First-principles data

- hydrogenated amorphous SiCN with 21 atomic percent hydrogen (simulated as Si₄₆N₃₂C₂₆H₂₈), one NH3 molecule, at one cell's bottleneck, in a ring of 9 Si, 3 C and 6 N atoms, centred 1.9 Å from the nearest atom of the undisturbed glass, closest contact H to H 1.66 Å, at the transition state: r²SCAN+rVV10 (remark: the glass is a bond-switching model; for the intact gas, which may also react with the glass) harmonic wavenumber of the guest with the glass held still (7th highest mode) 670 cm-1, harmonic wavenumber of the guest with the glass held still (8th highest mode) 420 cm-1, harmonic wavenumber of the guest with the glass held still (9th highest mode) 390 cm-1, harmonic wavenumber of the guest with the glass held still (10th highest mode) 280 cm-1, harmonic wavenumber of the guest with the glass held still (11th highest mode) 230 cm-1
- CH₂CH₂CH₂CHCHCH ring adsorbed on Ir(111): r²SCAN+rVV10//rev-vdW-DF2 (remark: the same calculation in rev-vdW-DF2 missed its lab check) formation energy (against CH4(g) and H2(g)) 4.12 eV
- amorphous MoO3 with 4.1 OH per nm² (a model of molybdenum's native oxide), carrying the product of Mo(CO)6 → Mo(CO)5* + CO, reaction Mo(CO)5* + H2 → Mo(CO)4(H2)* + CO, 1.46 nm² cell, gas at 10 Pa: transition-state theory on optB88-vdW//r²SCAN+rVV10 (remark: not checked against measurements; from a constrained structure, not a true saddle; one patch of a glass that a learned potential made; the precursor's own reaction is doubtful; with estimated vibrations) log10 of the rate constant of the reaction from the adsorbed state in s⁻¹ (250 °C) -1.5
- a-InGaZnO₄ model prepared by cooling at 3 K/ps, O atom (bonded to 1 Ga and 2 Zn; 3.91 Å from the defect) at an O vacancy (charge +2; the missing O was bonded to 1 In, 1 Ga and 1 Zn; nearest metals Zn at 2.3 Å, Zn at 2.8 Å, Ga at 3.0 Å, Ga at 3.0 Å and In at 3.2 Å): r²SCAN (remark: not checked against measurements; a learned potential made the glass; without the cell's charged background, about 0.2 eV higher per unit of positive charge; with the core hole its sign may differ) initial-state O 1s binding-energy shift (relative to its element's mean in the defect-free film) -0.02 eV, initial-state O 1s binding-energy shift (relative to the same atom without the defect) -0.03 eV